Relaxed structures from a DFT study of the aqueous cleavage of the Sn-O bond of Sn(OH)3-OSn(OH)3 (a cluster model of SnO2) by H3PO4; 6 further explicit waters

They can include metastable forms and fragments. Learned potentials proposed many of the starting structures.

An intermediate (21 H, 17 O, 1 P and 2 Sn atoms, singlet), relaxed in B3LYP-D4 in a continuum of water:
41
pbc="F F F"
O -0.823 0.063 -2.734
Sn -0.552 1.435 -1.237
O -0.866 3.01 -2.448
O -2.695 1.277 -0.765
O -0.488 -0.19 0.049
Sn 0.482 -2.027 0.166
O 1.325 -3.853 0.271
O -1.345 -2.712 0.734
O 2.155 -1.048 -0.592
O 0.715 1.124 2.598
P 1.743 -0.089 2.596
O 1.046 -1.37 2.089
O 2.856 0.289 1.521
O 2.313 -0.211 3.96
O 1.574 1.251 -1.619
O -0.074 2.509 0.454
O -1.963 0.18 2.275
O -3.383 -1.219 -0.35
O 2.649 2.864 0.233
O -0.065 -2.262 -1.966
H -0.38 -1.36 -2.352
H -0.679 3.842 -1.985
H -2.989 0.312 -0.626
H 2.279 -3.81 0.101
H -1.192 0.49 2.786
H -2.171 -0.691 2.645
H 0.449 1.572 1.734
H 2.784 -1.64 -1.033
H -1.401 -3.679 0.704
H 2.102 1.887 -1.054
H -0.451 0.36 -3.578
H -0.723 3.194 0.679
H 2.735 -0.216 0.651
H -3.66 -1.658 -1.168
H -2.646 -1.78 0.011
H -3.286 1.669 -1.43
H 1.874 0.328 -1.325
H 2.907 2.117 0.808
H 1.697 2.991 0.448
H -0.792 -2.892 -2.103
H -1.064 -0.056 0.851

The products' complex (21 H, 17 O, 1 P and 2 Sn atoms, singlet), relaxed in B3LYP-D4 in a continuum of water:
41
pbc="F F F"
O -0.328 -2.027 3.376
Sn -0.778 -0.845 1.81
O -1.754 0.696 2.704
O 1.073 0.055 1.64
O -1.339 -0.008 -0.061
Sn 2.039 -0.526 -2.281
O 3.398 -1.91 -2.877
O 0.609 -1.925 -1.761
O 1.285 -0.151 -4.128
O 1.22 2.406 0.566
P 0.9 2.427 -0.984
O 0.723 0.948 -1.422
O -0.286 3.291 -1.261
O 2.178 2.999 -1.7
O -2.737 -1.848 1.523
O -0.1 -2.435 0.555
O -4.338 0.156 2.061
O -2.557 2.273 -0.173
O 3.508 0.935 -2.266
O 2.677 -0.866 -0.189
H -0.871 -1.806 4.15
H -1.569 0.715 3.657
H 1.154 1.496 1.013
H 2.978 -2.779 -2.966
H -0.183 -1.843 -2.315
H -0.556 0.239 -0.635
H 0.667 0.596 -4.094
H 3.954 0.979 -3.127
H 1.543 0.05 2.49
H -3.493 -1.21 1.723
H -3.271 2.288 -0.829
H 0.219 -2.194 -0.439
H 0.599 -2.974 0.963
H -1.908 0.837 -0.035
H -2.858 -2.621 2.102
H -1.791 2.738 -0.602
H -3.506 0.556 2.423
H 2.834 2.236 -1.96
H -4.935 0.058 2.818
H 2.05 -0.522 0.531
H 3.55 -0.483 -0.001

The reactants' complex (21 H, 17 O, 1 P and 2 Sn atoms, singlet), relaxed in B3LYP-D4 in a continuum of water:
41
pbc="F F F"
O 1.804 1.966 -1.385
Sn -0.224 1.917 -1.07
O 0.248 2.473 0.957
O -0.729 3.785 -1.6
O -0.063 -0.038 -0.353
Sn 1.015 -1.749 -0.82
O 0.47 -1.209 -2.889
O 2.694 -0.381 -1.078
O 1.371 -1.823 1.197
O -0.73 -2.046 2.786
P -2.121 -1.55 2.178
O -3.162 -1.61 3.241
O -1.877 -0.186 1.53
O -2.487 -2.591 1.031
O 2.329 -3.119 -1.493
O -2.311 1.659 -0.304
O -0.758 1.058 -2.848
O -1.662 2.211 2.736
O 1.907 0.749 2.063
O -0.641 -2.937 -0.751
H 1.217 -1.201 -3.511
H 0.921 1.826 1.352
H -0.463 4.422 -0.917
H -0.005 -0.303 -2.972
H -1.772 -2.702 0.316
H -0.642 1.657 -3.603
H 0.063 -1.966 2.169
H 2.041 -2.483 1.438
H 3.296 -0.637 -1.797
H 1.897 -3.984 -1.574
H 2.406 0.601 -1.246
H -2.955 1.477 -1.009
H -2.381 0.912 0.358
H 2.026 2.357 -2.245
H -1.795 1.265 2.47
H -1.276 2.18 3.624
H -0.514 2.474 1.621
H 2.833 0.928 1.843
H 1.744 -0.18 1.76
H -1.035 -3.042 -1.631
H -0.682 -0.178 0.424
